Experiment gives ZnSiP2 (I-42d) a hole mass of 0.4 m_e (300 K, Hall effect). a calculation of effective masses (r2SCAN on HSE06's structure, without spin-orbit coupling) predicts that chalcopyrite ZnSiP$_{2}$ (space group #122) has a minimum eigenvalue of the hole effective-mass tensor of 0.41 m0, a hole effective mass in the heaviest direction of 0.50 m0, a splitting between the top two valence bands at the VBM of 0.15 eV, a smallest vertical gap to the next band up among states near the conduction band edge of 0.42 eV, a smallest energy separation to the next band among states near the valence band maximum of 0.08 eV and a r2SCAN mean effective mass m* of the heavier carrier type of 0.47 m0.
a calculation of effective masses (r2SCAN on HSE06's structure, without spin-orbit coupling) predicts that Zn2Al3Sb3Se2 (space group Imm2) has a minimum eigenvalue of the hole effective-mass tensor of 0.12 m0, a hole effective mass in the heaviest direction of 14.35 m0, a splitting between the top two valence bands at the VBM of 0.69 eV, a smallest vertical gap to the next band up among states near the conduction band edge of 0.65 eV, a smallest energy separation to the next band among states near the valence band maximum of 0.39 eV and a r2SCAN mean effective mass m* of the heavier carrier type of 0.30 m0.
a calculation of effective masses (r2SCAN on HSE06+D3's structure, without spin-orbit coupling) predicts that GaSeCl (space group #186) has a minimum eigenvalue of the hole effective-mass tensor of 0.99 m0, a hole effective mass in the heaviest direction of 3.45 m0, a splitting between the top two valence bands at the VBM of 0.00 eV, a smallest vertical gap to the next band up among states near the conduction band edge of 0.41 eV and a smallest energy separation to the next band among states near the valence band maximum of 0.00 eV.
a calculation of effective masses (r2SCAN on HSE06's structure, without spin-orbit coupling) gives Li$_{2}$Mg$_{4}$O$_{5}$ (space group #164) a minimum eigenvalue of the hole effective-mass tensor of 2.67 m0, a hole effective mass in the heaviest direction of 4.05 m0, a splitting between the top two valence bands at the VBM of 0.00 eV, a smallest vertical gap to the next band up among states near the conduction band edge of 1.15 eV and a smallest energy separation to the next band among states near the valence band maximum of 0.00 eV.
a calculation of effective masses (r2SCAN on HSE06's structure, without spin-orbit coupling) gives GaSbO$_{4}$ (space group #13) a minimum eigenvalue of the hole effective-mass tensor of 1.76 m0, a hole effective mass in the heaviest direction of 12.16 m0, a splitting between the top two valence bands at the VBM of 0.39 eV, a min[E$_{CB2}$(k) − E$_{CB1}$(k)] for k near the CBM (r2SCAN) of 3.73 eV and a smallest energy separation to the next band among states near the valence band maximum of 0.10 eV.
a calculation of effective masses (r2SCAN on HSE06's structure, without spin-orbit coupling) gives K2RhInH6 (space group Fm-3m) a minimum eigenvalue of the hole effective-mass tensor of 0.12 m0, a hole effective mass in the heaviest direction of 0.12 m0, a splitting between the top two valence bands at the VBM of 1.74 eV, a smallest vertical gap to the next band up among states near the conduction band edge of 0.00 eV, a smallest energy separation to the next band among states near the valence band maximum of 1.64 eV and an abs(E$_{c}$↑ − E$_{c}$↓) of 0.00 eV.
a calculation of effective masses (r2SCAN on HSE06's structure, without spin-orbit coupling) gives HfSnO$_{3}$ (space group #148) a minimum eigenvalue of the hole effective-mass tensor of 0.56 m0, a hole effective mass in the heaviest direction of 0.72 m0, a splitting between the top two valence bands at the VBM of 2.04 eV, a smallest vertical gap to the next band up among states near the conduction band edge of 0.13 eV, a smallest energy separation to the next band among states near the valence band maximum of 1.82 eV and an abs(E$_{c}$↑ − E$_{c}$↓) of 0.00 eV.